Computed values

monoclinic HfO$_{2}$ in P2$_{1}$/c, no. 14, N at the O position neighboring a H interstitial (N$_{\mathrm{O}}$–H$_{\mathrm{i}}$); PBE0 (remark: the host may rearrange around N_O–H_i(+6); N_O–H_i(+6) may not be converged; the host may rearrange around N_O–H_i(+5); N_O–H_i(+5) may not be converged); (6+/5+) defect level above the top of the valence band: 0.69 eV